LDA run on Rb₂CuAuI₂Br₄ [Fmmm] (remark: doubtful: it includes the strain energy of another functional's geometry) finished: energy of mixing from Rb2CuAuI6 and Rb2CuAuBr6 in the I4/mmm structure = -2.686 meV/atom